Within a collision-limit estimate on ωB97M(2)//PBE0-D3(BJ), the gas-phase reaction WCl4(OiPr)2 → WCl4(OiPr) + OiPr (remark: not checked against measurements) is found to have a maximum possible log10 k∞ at 200 °C, k∞ in s⁻¹ of -12.2, a maximum possible log10 k∞ at 300 °C, k∞ in s⁻¹ of -6.4 and a maximum possible log10 k∞ at 400 °C, k∞ in s⁻¹ of -2.3.

the gas-phase reaction LaCl3(NCMe) → LaCl3 + MeCN (NCMe: acetonitrile) was studied in a collision-limit estimate on ωB97M(2)//PBE0-D3(BJ) (remark: not checked against measurements), where its maximum possible log10 k∞ at 200 °C, k∞ in s⁻¹ equals 4.6, its maximum possible log10 k∞ at 300 °C, k∞ in s⁻¹ equals 6.7 and its maximum possible log10 k∞ at 400 °C, k∞ in s⁻¹ equals 8.2.

the gas-phase reaction Ni(hfac)2 → Ni(hfac) + hfac (hfac: hexafluoroacetylacetonato) was studied in a collision-limit estimate on PBE0-D3(BJ) (remark: not checked against measurements; a ground state's spin is unsure), where its maximum possible log10 k∞ at 200 °C, k∞ in s⁻¹ equals -20.9, its maximum possible log10 k∞ at 300 °C, k∞ in s⁻¹ equals -13.6 and its maximum possible log10 k∞ at 400 °C, k∞ in s⁻¹ equals -8.5.

Within a collision-limit estimate on ωB97M(2)//PBE0-D3(BJ), the gas-phase reaction Mn(CO)4 → Mn(CO)3 + CO (remark: not checked against measurements; the functionals disagree widely; far from the other functionals; a ground state's spin is unsure) is found to have a maximum possible log10 k∞ at 200 °C, k∞ in s⁻¹ of -3.1, a maximum possible log10 k∞ at 300 °C, k∞ in s⁻¹ of 0.8 and a maximum possible log10 k∞ at 400 °C, k∞ in s⁻¹ of 3.5.

the gas-phase reaction [Al(NCO)3]2 → 2 Al(NCO)3 was studied in a collision-limit estimate on PBE0-D3(BJ) (remark: not checked against measurements), where its maximum possible log10 k∞ at 200 °C, k∞ in s⁻¹ equals -1.5, its maximum possible log10 k∞ at 300 °C, k∞ in s⁻¹ equals 2.2 and its maximum possible log10 k∞ at 400 °C, k∞ in s⁻¹ equals 4.8.

the gas-phase reaction GaH3(C2H4) → GaH3 + C2H4 was studied in a collision-limit estimate on CCSD(T)//PBE0-D3(BJ) (remark: not checked against measurements; a ligand is only loosely held), where its maximum possible log10 k∞ at 200 °C, k∞ in s⁻¹ equals 12.3 and its maximum possible log10 k∞ at 300 °C, k∞ in s⁻¹ equals 13.0.

the gas-phase reaction P(OH) → P + OH was studied in a collision-limit estimate on r2SCAN-D4//PBE0-D3(BJ) (remark: not checked against measurements), where its maximum possible log10 k∞ at 200 °C, k∞ in s⁻¹ equals -25.2, its maximum possible log10 k∞ at 300 °C, k∞ in s⁻¹ equals -18.1 and its maximum possible log10 k∞ at 400 °C, k∞ in s⁻¹ equals -13.1.

Within a collision-limit estimate on CCSD(T)//PBE0-D3(BJ), the gas-phase reaction Hf(nBu)Cl3 → HfCl3 + nBu (remark: not checked against measurements) is found to have a maximum possible log10 k∞ at 200 °C, k∞ in s⁻¹ of -14.4, a maximum possible log10 k∞ at 300 °C, k∞ in s⁻¹ of -8.5 and a maximum possible log10 k∞ at 400 °C, k∞ in s⁻¹ of -4.3.

Within a collision-limit estimate on CCSD(T)//PBE0-D3(BJ), the gas-phase reaction SnF → Sn + F (remark: not checked against measurements; spin-orbit coupling is treated only roughly) is found to have a maximum possible log10 k∞ at 200 °C, k∞ in s⁻¹ of -36.0, a maximum possible log10 k∞ at 300 °C, k∞ in s⁻¹ of -27.2 and a maximum possible log10 k∞ at 400 °C, k∞ in s⁻¹ of -21.0.

the gas-phase reaction NbF4(NEtMe) → NbF4 + NEtMe was studied in a collision-limit estimate on ωB97M(2)//PBE0-D3(BJ) (remark: not checked against measurements), where its maximum possible log10 k∞ at 200 °C, k∞ in s⁻¹ equals -14.4, its maximum possible log10 k∞ at 300 °C, k∞ in s⁻¹ equals -8.4 and its maximum possible log10 k∞ at 400 °C, k∞ in s⁻¹ equals -4.3.

the gas-phase reaction WF6(NH2Me) → WF6 + MeNH2 was studied in a collision-limit estimate on ωB97M(2)//PBE0-D3(BJ) (remark: not checked against measurements; at the collision or kT/h limit), where its maximum possible log10 k∞ at 400 °C, k∞ in s⁻¹ equals 13.1.

Within a collision-limit estimate on CCSD(T)//PBE0-D3(BJ), the gas-phase reaction HfCp2(OMe)2 → HfCp2(OMe) + OMe (remark: not checked against measurements) is found to have a maximum possible log10 k∞ at 200 °C, k∞ in s⁻¹ of -28.1, a maximum possible log10 k∞ at 300 °C, k∞ in s⁻¹ of -19.9 and a maximum possible log10 k∞ at 400 °C, k∞ in s⁻¹ of -14.1.